Calculations on Fd-3m MgAl2O4(110) on Amm2 KNbO3(010) with r²SCAN+rVV10 yield an ideal work of separation of 2.49 J/m², a shortest film–substrate distance of 1.88 Å and an interface dipole potential of 0.36 eV.

Calculations on Te in place of Si at the interface of NiSi(010) on Si(001) (1.69×10¹⁴ per cm²) with r2SCAN meta-GGA (remark: a nearly equal site gives another shift; a lone dopant may differ; an idealized interface; this method failed its lab check) yield a barrier height for electrons (Φ_B,n) of 0.24 eV and a valence-band Schottky barrier of 0.54 eV.